Simulation summary

PET-OMat-S+D3(BJ) (machine-learned potential) predicts that InGa3Te3Se (space group P3m1) has a lowest optical phonon at the zone centre (negative if imaginary) of 19.46 cm⁻¹.